First-principles data

Calculations on the (001) facet of monoclinic Sn4Au2Ni [C2/m, #12] (d_slab = 17.3 Å) with N12 (remark: doubtful: it includes the strain energy of another functional's geometry) yield a surface energy of 0.77 J/m². With PBEsol, we obtain for the (010) facet of orthorhombic Cu6Pd5Pt [Cmmm, #65] (d_slab = 6.3 Å) a surface energy of 1.81 J/m². With PET-OMat-S (machine-learned potential), we obtain for the (11-20) facet of trigonal InBP2 [P3m1, #156] (d_slab = 3.6 Å) a surface energy of 0.04 J/m². With TM, we obtain for the (11-20) facet of hexagonal IrB3 [P63/mmc, #194] (d_slab = 5.8 Å) (remark: doubtful: it includes the strain energy of another functional's geometry) a surface energy of 2.36 J/m². Calculations on the (110) facet of cubic SnAu2Mg [Fm-3m, #225] (d_slab = 4.8 Å) with r2SCAN yield a surface energy of 0.56 J/m². With r2SCAN, we obtain for the (010) facet of monoclinic Al5Cu2AgCo2 [Cm, #8] (d_slab = 8.0 Å) a surface energy of 1.63 J/m². Calculations on the (10-10) surface of KSrSb [P63/mmc] (10.0 Å film) with MACE-MPA-0 (machine-learned potential) yield a surface energy of 0.74 J/m². Calculations on the (010) facet of monoclinic Be2MgSe3 [Cc, #9] (d_slab = 5.8 Å) with HSE06 yield a surface energy of 0.51 J/m². Calculations on the (10-10) facet of hexagonal In3RhIr2Mg3 [P-62m, #189] (d_slab = 19.9 Å) with LDA (remark: doubtful: it includes the strain energy of another functional's geometry) yield a surface energy of 1.51 J/m². With HSE06, we obtain for the (100) facet of orthorhombic FeB [Cmcm, #63] (d_slab = 7.1 Å) (remark: doubtful: it includes the strain energy of another functional's geometry) a surface energy of 2.79 J/m². Calculations on the (010) facet of Rh2O3(II) (d_slab = 10.3 Å) with vdW-DF3-opt2 (remark: doubtful: it includes the strain energy of another functional's geometry) yield a surface energy of 1.99 J/m². With PBEsol, we obtain for the (11-20) facet of rhombohedral ordered Cd0.5Hg0.5S [R3m, #160] (d_slab = 8.3 Å) a surface energy of 0.32 J/m².